Simulation summary

rev-vdW-DF2 predicts that the HCOO adsorbate on Ru(10-11) has a Bader charge on the adsorbate (net) of -0.58 e, a Δφ on adsorption at 0.93 nm² per adsorbate of -0.31 eV and a highest-frequency harmonic mode of the adsorbate of 2968 cm-1.